DFT results

Formula	Space group	Functional	Result
Ta6SnSi	Pm-3	DFT (r2SCAN)	density 14.55 g/cm³; energy above competing phases 121 meV/atom; cohesive energy 7.12 eV/atom; states at Fermi level 1.23 per eV per atom
ordered Cs0.5Rb0.5Sn	C2/c, #15	DFT (r2SCAN)	density 4.02 g/cm³; energy above competing phases 11 meV/atom; cohesive energy 2.37 eV/atom
Li2MgTiO4	Imm2	r2SCAN+U	density 3.50 g/cm³
Mn2O3(OH)	P21, #4	r2SCAN+U	density 4.75 g/cm³; states at Fermi level 0.14 per eV per atom